Compound	Symmetry	Case	Method	Remark	me* [m_0]	expt.
CdI2-type tin diselenide	-	+0.75% biaxial strain in the (10-10) plane	HSE06+D3	-	0.37	unstrained SnSe2 (trigonal, P-3m1): electron mass 2.9 m_e (density-of-states)
MgCdHg2Se4	P-1, no. 2	-2.4% biaxial strain in the (010) plane	PBEsol	-	0.39	-
cinnabar-type mercury selenide	-	+1.2% shear strain between [11-20] and [1-100]	r2SCAN+D3(BJ)	-	0.60	unstrained HgSe (F-43m): electron mass 0.03 m_e (density-of-states)
wurtzite AlN	P63mc	+3.38% shear strain between [11-20] and [1-100]	HISS	-	0.33	-
BaAl2TiO6	P4/mmm, no. 123	on the lattice of BaAl2HfO6	TASK	-	1.27	-
In4Al3N7	R3m	-	r2SCAN+rVV10	-	0.19	-
BaLaPSe	R3m, no. 160	on the lattice of SrLaPSe	mTASK	-	0.39	-
C4H6N4O3S2	P-1, no. 2	-	rVV10	-	2.68	-
Rb2CdGeSe4	I-4, no. 82	+1.5% shear strain between [100] and [001]	r2SCAN	-	0.33	-
AgNa2VSe4	I-42m, no. 121	on the lattice of KNa2VSe4	HSE06	-	0.82	-
RbKCu2C4	P-4m2, no. 115	-	PBEsol	-	0.40	-
C32H30O8S2	P-1, no. 2	at 1.5 GPa	HISS	doubtful: the k-points may have missed a band edge, or a crossing of bands	3.57	-
MgCd6ZnS8	P-42m, no. 111	at 1 GPa	GLLB-SC	-	0.20	-
GaB5N4P2	P-6m2, no. 187	-	r2SCAN+rVV10	doubtful	0.40	-
MgBeHg2Te4	P3m1, no. 156	-	PBEsol	doubtful: the gap is so narrow that the bands may be inverted	0.04	-
Al5P2As3	I-4m2, no. 119	-	EV93	doubtful	0.37	-
GaB4As3PSb	P1	at 6 GPa	BLYP+D3(BJ)	doubtful	0.31	-
Lu2CN2O2	P-3m1, no. 164	-	r2SCAN-L	-	0.63	-
CaPbTeO6	P312, no. 149	on the lattice of SrPbTeO6	LDA	-	0.38	-
K2AgRhCl6	Fm-3m	-	HSE06	-	0.43	-
Ag3AsSe3	R3c, no. 161	+1.5% biaxial strain in the (0001) plane, other dimensions held	PBEsol	-	0.38	-
C2H6N4Se2	P21/c, no. 14	at 1.5 GPa	BEEF-vdW	-	3.21	-
wolframite indium tantalate	P2/c, no. 13	-	HSE06	-	0.98	-
β-gallium(III) selenide	-	-	r2SCAN	-	0.18	-
C5H6N2S5	P-1, no. 2	-	OFR2	-	1.43	-
Pb3Sn2Se2Te3	C2/m	-	TASK	doubtful	0.16	-
Tl2CdPbS4	P4/nbm	-	r2SCAN	doubtful: the gap is so narrow that the bands may be inverted	0.33	-
weberite-type La3NbO7	Pnma, no. 62	+2.4% biaxial strain in the (100) plane	r2SCAN	doubtful	1.53	-
BaAg2HfTeS2Se	P1	-	LDA	doubtful	1.00	-
Ga5Al3Se5S3	P3m1	-	rev-vdW-DF2	-	0.53	-
C8H6N2S6	P21/c	-	r2SCAN+D3(BJ)-ATM	-	0.85	-
KCNS	Pbcm	+1% uniaxial strain along [100]	LDA	-	0.80	-